When SrAg2GaAl in Imm2 (on the lattice of SrAg2GaSn) is calculated with rev-vdW-DF2, the density of states within about 0.2 eV of the Fermi energy is 0.530 states/eV per atom.
We ran HSE06 hybrid DFT on hexagonal BaPt$_3$Si$_2$ in P6/mmm, hexagonal (on the lattice of BaPt3Ge2) (remark: doubtful) and found that its density of states within about 0.2 eV of the Fermi energy is 0.545 states/eV per atom.
When tetragonal Ti$_4$Ir in I4/m, tetragonal is calculated with vdW-DF-cx, the density of states within about 0.2 eV of the Fermi energy is 1.306 states/eV per atom.
When Ru2SiGe3 in P3m1 is calculated with HSEsol+SOC, the density of states within about 0.2 eV of the Fermi energy is 0.352 states/eV per atom.
When NbMoN2 in Pnnm is calculated with OFR2, the density of states within about 0.2 eV of the Fermi energy is 0.449 states/eV per atom.
We ran vdW-DF-cx on orthorhombic LiO$_8$ in F222, orthorhombic and found that its density of states within about 0.2 eV of the Fermi energy is 0.284 states/eV per atom.
When CdIr2Sn2 in P-3m1 (+2% biaxial strain in the (0001) plane) is calculated with HISS, the density of states within about 0.2 eV of the Fermi energy is 0.314 states/eV per atom, the strain energy per atom is 11.97 meV per atom and the mean biaxial stress (tension positive) is 4.841 GPa.
We ran DFT (PBEsol) on rhombohedral YC$_6$ in R-3m, rhombohedral and found that its density of states within about 0.2 eV of the Fermi energy is 0.223 states/eV per atom.
When LaW2Al4 in I4/mmm is calculated with OFR2, the density of states within about 0.2 eV of the Fermi energy is 0.513 states/eV per atom.
When trigonal SrIr$_2$O$_6$ in P-31m, trigonal is calculated with MS-B86bl, the density of states within about 0.2 eV of the Fermi energy is 0.570 states/eV per atom, the degree of spin polarisation around E$_F$ is 39.17 % and the maximum atom-resolved spin moment is 0.545 μ_B.
We ran DFT (PBEsol) on rhombohedral LaNiZnAl in R3m, rhombohedral and found that its density of states within about 0.2 eV of the Fermi energy is 0.800 states/eV per atom, its mean magnitude of the group velocity on the Fermi surface is 3.017 10⁵ m/s, its G$_{Hill}$ is 30.44 GPa, its modulus of elasticity (Hill average) is 80.82 GPa, its single-crystal elastic constant C11 is 145.4 GPa and its single-crystal elastic constant C12 is 60.92 GPa.
When tetragonal CaAuMnSi$_2$ in I-4m2, tetragonal is calculated with PBEsol+SOC, the density of states within about 0.2 eV of the Fermi energy is 0.527 states/eV per atom, the maximum atom-resolved spin moment is 3.275 μ_B and the largest magnitude of the atomic orbital moment μ$_L$ is 0.017 μ_B.